First-principles data

Within r²SCAN+rVV10, an S atom (in FS; bonded to F, and to Si of the surface) of reacted SF4 (split into FS (on Si) and 3 × F (on Si)) on bare Si(100) p(2×2) surface with tilted dimers (areal coverage of 0.85 per square nanometer) (remark: other products may be lower) is found to have a d(S–F) of 1.64 Å, an adsorbate–surface S–Si bond length of 2.13 Å and a z coordinate relative to the highest non-hydrogen atom of the slab without adsorbate of 1.5 Å.